First-principles data

Al4C2Ge [R3m, No. 160] by PET-MAD-S 1.6 (machine-learned potential) (remark: without LO-TO splitting) → highest zone-center phonon frequency 830 cm-1
TlBr, 2D sheet, +1.6% in-plane biaxial strain by DFT (LDA) (remark: without LO-TO splitting) → highest zone-center phonon frequency 122 cm-1